the transition state of the gas-phase ligand exchange WCl5 + SiH2I2 → WCl4I + SiH2ClI, doublet path
functional: ωB97X-D3(BJ)
breaking W–Cl bond length: 2.51 angstrom
Mayer bond index of the breaking W···Cl bond: 0.55
breaking Si–I bond length: 2.74 angstrom
Mayer bond index of the breaking Si···I bond: 0.63
W-I distance (forming bond): 2.74 angstrom
Mayer bond order (MBO) of the W–I bond being formed: 0.72

gas-phase reaction WCl5 + Si(O)(OSiH3)2 → W(OSiCl(OSiH3)2)Cl4, second reactant: a molecular model of a silanone, which is an Si=O; surface modeled: silica
functional: ωB97X-D3(BJ)
internuclear distance R(W-Cl) of the ruptured bond in the reaction product: 4.71 angstrom
Mayer bond order (MBO) of the cleaved W–Cl bond in the product: 0.00
product W-O bond length (bond formed by the reaction): 1.80 angstrom
MBO(W–O) for the new bond in the product: 1.24
product Si-Cl bond length (bond formed by the reaction): 2.01 angstrom
MBO(Si–Cl) for the new bond in the product: 1.29

the gas-phase reaction WCl5 + B(OH)(OSiH3)2 → W(OB(OSiH3)2)Cl4 + HCl, second reactant: a molecular model of boron's hydroxyl; surface modeled: silica
functional: ωB97X-D3(BJ)
internuclear separation of the reacting W–Cl bond in the first reactant: 2.30 angstrom
Mayer bond order of the reacting W-Cl bond in the first reactant: 1.10
Hirshfeld charge of W in the first reactant: 0.51 e
H–O bond length (reacting bond, second reactant): 0.96 angstrom
MBO of the reacting H–O bond in reactant 2: 0.91

the gas-phase insertion WOCl4 + SiF2 → WO(SiClF2)Cl3
functional: ωB97X-D3(BJ)
internuclear distance R(W-Cl) of the ruptured bond in the reaction product: 3.63 angstrom
Mayer bond order (MBO) of the cleaved W–Cl bond in the product: 0.06
product W-Si bond length (bond formed by the reaction): 2.55 angstrom
MBO(W–Si) for the new bond in the product: 0.86
product Si-Cl bond length (bond formed by the reaction): 2.03 angstrom
MBO(Si–Cl) for the new bond in the product: 1.21

the transition state of the gas-phase protolysis WO2Cl2 + CH3OH → WO2(CH3O)Cl + HCl, singlet path
functional: ωB97X-D3(BJ)
breaking W–Cl bond length: 2.74 angstrom
Mayer bond index of the breaking W···Cl bond: 0.39
breaking H–O bond length: 1.32 angstrom
Mayer bond index of the breaking H···O bond: 0.28
W-O distance (forming bond): 1.98 angstrom
Mayer bond order (MBO) of the W–O bond being formed: 0.75

gas-phase protonolysis TS for WCl$_{5}$ + CH$_{3}$CH(CH$_{3}$)OH → W(CH$_{3}$CH(CH$_{3}$)O)Cl$_{4}$ + HCl, reaction path with spin multiplicity 2
functional: ωB97X-D3(BJ)
breaking W–Cl bond length: 2.61 angstrom
Mayer bond index of the breaking W···Cl bond: 0.49
breaking H–O bond length: 1.34 angstrom
Mayer bond index of the breaking H···O bond: 0.27
W-O distance (forming bond): 1.94 angstrom
Mayer bond order (MBO) of the W–O bond being formed: 0.86

TS of the ligand exchange WCl$_{6}$(g) + Al(CH$_{3}$)$_{3}$(g) → W(CH$_{3}$)Cl$_{5}$(g) + Al(CH$_{3}$)$_{2}$Cl(g), on the singlet potential energy surface
functional: ωB97X-D3(BJ)
breaking W–Cl bond length: 2.46 angstrom
Mayer bond index of the breaking W···Cl bond: 0.69
breaking Al–C bond length: 2.02 angstrom
Mayer bond index of the breaking Al···C bond: 0.77
W-C distance (forming bond): 3.05 angstrom
Mayer bond order (MBO) of the W–C bond being formed: 0.36

TS for the abstraction WO$_{2}$Cl$_{2}$ + CH$_{3}$ → WO$_{2}$Cl + CH$_{3}$Cl in the gas phase, reaction path with spin multiplicity 2
functional: ωB97X-D3(BJ)
breaking W–Cl bond length: 2.29 angstrom
Mayer bond index of the breaking W···Cl bond: 0.94
C-Cl distance (forming bond): 2.18 angstrom
Mayer bond order (MBO) of the C–Cl bond being formed: 0.42

reaction intermediate of WOCl$_{4}$ + AlH$_{3}$ → WH(O)Cl$_{3}$ + AlH$_{2}$Cl (ligand exchange, gas phase), total spin 0, having both the existing and the new bonds
functional: ωB97X-D3(BJ)
W–Cl distance (bond broken in the reaction): 2.49 angstrom
W–Cl Mayer BO (bond cleaved in the reaction): 0.57
Al–H distance (bond broken in the reaction): 1.67 angstrom
Al–H Mayer BO (bond cleaved in the reaction): 0.50
d(W–H) for the bond formed by the reaction: 1.99 angstrom
MBO of the W–H bond that forms in the reaction: 0.39

gas-phase reaction WF6 + SiCl(OSiH3)3 → WClF5 + SiF(OSiH3)3, second reactant: a molecular model of a chloride; surface modeled: silica
functional: ωB97X-D3(BJ)
d(W–Cl) of the new bond in the first product: 2.26 angstrom
first-product Mayer bond order for the newly created W–Cl bond: 1.21
partial atomic charge (Hirshfeld) on W in product 1: 0.91 e
Si–F internuclear separation for the new bond in the second-listed product: 1.58 angstrom
Mayer's bond order for the new silicon-fluorine bond in the second-listed product: 1.22
Hirshfeld partial charge on Si at the reaction center of the second product: 0.63 e

gaseous WCl2Br3⁺, singlet, cation of: tribromodichlorotungsten
functional: ωB97X-D3(BJ)
W–Cl distance (center to ligand): 2.236 angstrom
W–Br distance (center to ligand): 2.338 angstrom
Br-W-Br bond angle: 120 °
Br–W–Cl angle: 90 °
Cl-W-Cl bond angle: 180 °

gas-phase complex formed between WCl$_{5}$ and cyclic NHSiH$_{2}$NHSiH$_{2}$ before they react to yield W(NHSiH$_{2}$NHSiH$_{2}$Cl)Cl$_{4}$, doublet; second reactant: a molecular model of a silazane ring of two Si; surface modeled: silicon nitride
functional: ωB97X-D3(BJ)
W–Cl distance (bond broken in the reaction): 2.32 angstrom
W–Cl Mayer BO (bond cleaved in the reaction): 1.03
Si–N distance (bond broken in the reaction): 1.81 angstrom
Si–N Mayer BO (bond cleaved in the reaction): 0.84
d(W–N) for the bond formed by the reaction: 2.20 angstrom
MBO of the W–N bond that forms in the reaction: 0.50

transition state of the gas-phase ligand exchange WO2Cl2 + SiH3N(CH3)2 → WO2(N(CH3)2)Cl + SiH3Cl, on the singlet potential energy surface
functional: ωB97X-D3(BJ)
breaking W–Cl bond length: 2.75 angstrom
Mayer bond index of the breaking W···Cl bond: 0.30
breaking Si–N bond length: 2.32 angstrom
Mayer bond index of the breaking Si···N bond: 0.32
W-N distance (forming bond): 2.02 angstrom
Mayer bond order (MBO) of the W–N bond being formed: 0.80

the gas-phase protolysis WCl5 + CH3CH(CH3)OH → W(CH3CH(CH3)O)Cl4 + HCl
functional: ωB97X-D3(BJ)
internuclear separation of the reacting W–Cl bond in the first reactant: 2.30 angstrom
Mayer bond order of the reacting W-Cl bond in the first reactant: 1.10
Hirshfeld charge of W in the first reactant: 0.51 e
H–O bond length (reacting bond, second reactant): 0.96 angstrom
MBO of the reacting H–O bond in reactant 2: 0.98